When the (11-20) surface of WC-type NbN (P-6m2) (5.9 Å film) is calculated with PET-OMat-S (machine-learned potential), the E$_{surf}$ is 2.66 J/m².
When PdNi(11$\bar{2}$0) surface (P$\bar{6}$m2) (9.3 Å thick) is calculated with r2SCAN meta-GGA (remark: doubtful: it includes the strain energy of another functional's geometry), the E$_{surf}$ is 1.59 J/m².
We ran DFT (PBEsol) on Tl$_{2}$CdGeTe$_{4}$(100) surface (I$\bar{4}$2m) (12.5 Å thick) and found that its E$_{surf}$ is 0.19 J/m².
When the (100) surface of Sc3AlN4 (I4/mmm) (11.0 Å film) is calculated with DFT (PBEsol), the E$_{surf}$ is 1.23 J/m².
We ran MACE-MPA-0 (machine-learned potential) on the (001) surface of AgFeAs (P4/nmm) (18.3 Å film) and found that its E$_{surf}$ is 0.55 J/m².
We ran PET-MAD-S 1.6 (machine-learned potential) on HfWN$_{2}$(11$\bar{2}$0) surface (P$\bar{6}$m2) (7.4 Å thick) and found that its E$_{surf}$ is 2.69 J/m².
We ran r2SCAN+SOC on the (110) surface of RuPdZnPb (P4mm) (6.8 Å film) (remark: doubtful: it includes the strain energy of another functional's geometry) and found that its E$_{surf}$ is 0.84 J/m².
We ran DFT (PBE) on ReFe$_{3}$(0001) surface (P6$_{3}$/mmc) (8.1 Å thick) and found that its E$_{surf}$ is 2.82 J/m².
When In$_{2}$SnSiO$_{7}$(010) surface (Cm) (8.9 Å thick) is calculated with DFT (PBEsol), the E$_{surf}$ is 1.03 J/m².
When AlPO$_{4}$(100) surface (I$\bar{4}$) (5.1 Å thick) is calculated with DFT (PBEsol), the E$_{surf}$ is 0.61 J/m².
We ran DFT (PBE) on orthorhombic LiMgN(001) surface (5.0 Å thick) (remark: doubtful: it includes the strain energy of another functional's geometry) and found that its E$_{surf}$ is 1.83 J/m².
We ran DFT (PBE) on CoCu$_{2}$(0001) surface (P$\bar{3}$m1) (6.3 Å thick) and found that its E$_{surf}$ is 1.43 J/m².